First-principles data

SrCaC2O6 in R-3 by GGA-PBEsol → hole mass (harmonic mean over directions) 2.511 m_e, shear modulus (Hill average) 26.75 GPa, Young's modulus (Hill average) 71.63 GPa, highest zone-centre vibration of the computed cell 1431 cm⁻¹, energy of mixing from CaCO3 and SrCO3 in the R-3c structure -3.245 meV/atom, Poisson's ratio (Hill average) 0.339